Simulation summary

Formula, Space group, Theory, Result
ErFe4P2, P42/mnm, DFT (r2SCAN), density 7.87 g/cm³; energy above competing phases 31 meV/atom; states at Fermi level 0.49 per eV per atom
CdTh₅Te₄, "P4/mmm, #123", r2SCAN+rVV10, density 10.42 g/cm³; energy above competing phases 58 meV/atom; cohesive energy 5.31 eV/atom; states at Fermi level 0.56 per eV per atom